Calculated properties

* potassium lithium oxide KLiO (Cmce), (110)-oriented surface, 12.8 Å film: HISS (remark: doubtful: it includes the strain energy of another functional's geometry) surface energy 0.49 J/m2
* CdZn2S3 (Cm), neutral Zn vacancy (site 4 of 4), 36-atom cell, from the pure elements: PET-OMat-S+D3(BJ) (machine-learned potential) defect formation energy 3.88 eV
* LaScPt2Ge2 (P-3m1), (10-10) surface, 15.1 Å film: BEEF-vdW (remark: doubtful: it includes the strain energy of another functional's geometry) surface energy 1.49 J/m2
* InGa3AsSb3 (Pmm2), neutral antisite arsenic on the antimony sublattice (As_Sb) (site 3 of 3), 32-atom cell, from the pure elements: DFT-LDA (remark: doubtful: it includes the strain energy of another functional's geometry) defect formation energy -0.16 eV
* Hf2PdGe2 (P4/mbm), (100) surface, 13.1 Å film: r²SCAN+SOC density of states within about 0.2 eV of the Fermi level 0.495 states/eV per atom
* LuScCu2O2Se2 (P4mm), calcium-for-lutetium substitution (Ca_Lu), 1 in 4: r2SCAN meta-GGA lattice constant a 3.768 Å, lattice constant c 8.778 Å, mean distance from the doped site to its 4 nearest neighbours 2.312 Å, change in volume per atom 2.003 %
* RbKAgP (Amm2), Ba substituting for Rb, 1 in 8: DFT-LDA calculated widest gap near the Fermi level 1.002 eV, calculated gap between filled and empty levels 0.000 eV
* Zr-Nb-Cu compound Zr3NbCu2 (P4/mmm), neutral copper vacancy defect (Vac_Cu), 24-atom cell: r2SCAN meta-GGA density of states within about 0.4 eV of the Fermi level 1.150 states/eV per atom
* Cd6S5Se (P31m): PBEsol+SOC calculated widest gap near the Fermi level 0.878 eV, calculated gap between filled and empty levels 0.878 eV
* Zr-Pd-Ag compound ZrPdAg (I4mm), (110)-oriented surface, 7.4 Å film: DFT (PBEsol) work function 4.29 eV
* Hf-Rh-Cu compound Hf5Rh4Cu (P4/mmm): DFT (PBEsol) energy of formation -0.69 eV/atom
* lanthanum cobalt palladium phosphide LaCoPdP2 (P4/nmm), (110)-oriented surface, 6.2 Å film: DFT-LDA density of states within about 0.2 eV of the Fermi level 0.746 states/eV per atom
* rubidium lanthanum selenide RbLaSe2 (R-3m), (11-20)-oriented surface, 8.8 Å film: PET-OMat-S+D3(BJ) (machine-learned potential) surface energy 0.66 J/m2
* V9Ir (C2/m), (100) surface, 6.0 Å film: r2SCAN meta-GGA (remark: doubtful) net moment 0.74 μB/atom
* Ca4AuZn (P4/mmm), neutral Au vacancy, 24-atom cell: DFT (PBEsol) density of states within about 0.4 eV of the Fermi level 0.847 states/eV per atom
* Sr-Mg-Ag-Zn compound SrMg4AgZn2 (R-3m): DFT (PBEsol) density of states within about 0.4 eV of the Fermi level 0.427 states/eV per atom
* Ca-Ni compound CaNi3 (R-3m): SevenNet-l3i5 (machine-learned potential) volume 14.5 Å³/atom
* MgZnSSe (Cm), Li substituting for Zn (next to 1 S and 3 Se), 1 in 8: SCAN+rVV10 (remark: doubtful: it includes the strain energy of another functional's geometry) substitution energy 0.45 eV
* Nb, slab cut parallel to the (111) plane, about 11 Å thick, with Ti for the outermost Nb: HSE06 hybrid DFT work function 3.78 eV
* SrCa3Pt2Pd (R3m): PET-OMat-S (machine-learned potential) shear modulus (Hill average) 20.05 GPa, Young's modulus (Hill average) 52.77 GPa, highest zone-centre vibration of the computed cell 203.8 cm⁻¹, energy of mixing from Ca4Pt2Pd and Sr4Pt2Pd in the R-3m structure 2.381 meV/atom, Poisson's ratio (Hill average) 0.316, longitudinal speed of sound in a polycrystal 3.378 km/s
* Ca5Mg (P-62m), neutral Ca vacancy (next to 9 Ca and 3 Mg), 36-atom cell: r2SCAN meta-GGA mean outward shift of the defect site's first shell of neighbours -0.032 Å, largest shift of a host atom 0.273 Å
* Ga7P3Sb4 (Cm), boron-for-gallium substitution (B_Ga) (site 1 of 7), 1 in 21: DFT (PBEsol) substitution energy 1.04 eV
* titanium tantalum tungsten carbide Ti3TaWC5 (R3m), neutral carbon vacancy defect (Vac_C) (site 4 of 5), 40-atom cell, from the pure elements: HSE06 hybrid DFT (remark: doubtful: it includes the strain energy of another functional's geometry) defect formation energy -0.13 eV
* calcium iron nickel silicide CaFeNiSi2 (I-4m2): HSE12s density of states within about 0.4 eV of the Fermi level 0.251 states/eV per atom
* niobium oxide NbO (Pm-3m), scandium-for-niobium substitution (Sc_Nb), 1 in 12: DFT-LDA density of states within about 0.4 eV of the Fermi level 0.359 states/eV per atom
* InGaZnO4 (R3m), Ca substituting for In, 1 in 4: DFT (PBEsol) net spin moment of the cell 0.999 μB, largest spin moment on one atom 0.068 μB
* TaAu2Cu (P4/mmm): PET-OMat-S (machine-learned potential) elastic constant C44 78.75 GPa, Poisson's ratio (Hill average) 0.364, longitudinal speed of sound in a polycrystal 3.638 km/s, transverse speed of sound in a polycrystal 1.683 km/s, elastic Debye temperature 222.8 K
* lanthanum ytterbium sulfide LaYb3S6 (P21/m), chlorine-for-sulfur substitution (Cl_S) (site 1 of 6), 1 in 24: r2SCAN meta-GGA (remark: doubtful) substitution energy -2.11 eV
* molybdenum rhenium tin sulfide MoReSn2S8 (P-6m2), tungsten-for-molybdenum substitution (W_Mo), 1 in 4: DFT-LDA (remark: doubtful: the cells may differ in a second way, such as a distortion that only some of them made, so their differences needn't come from the stated change) density of states within about 0.4 eV of the Fermi level 0.218 states/eV per atom
* Mg2Al2S2Se3, neutral selenium vacancy defect (Vac_Se) (3-fold site) in a sheet, 36-atom cell, from the pure elements: r2SCAN meta-GGA defect formation energy 4.29 eV
* AsP5 (Cm), 2D sheet, 2 layers: PET-MAD-S 1.6+D3(BJ) (machine-learned potential) cleavage energy 0.42 J/m2
* Sc-Ir-Co compound Sc2IrCo (Fm-3m): BEEF-vdW (remark: doubtful: it includes the strain energy of another functional's geometry) energy of formation -0.74 eV/atom